r²SCAN+rVV10 gives the etch step (*Ge)2(*SiH)Ge(OH) + H2O(g) + H2O(g) → (*Ge)(*SiH)Ge(OH)2 + *GeH + H2O(g) (H2O breaking the Ge-Ge back bond, with a second H2O as the proton's relay) on H/Si$_{0.5}$Ge$_{0.5}$(100)-(2×1) at a coverage of one H on each dimer atom (1.22 nm² cell) (remark: one random arrangement of the alloy) a length of the new Ge-O bond in the product of 1.80 Å and a length of the new Ge-H bond in the product of 1.53 Å.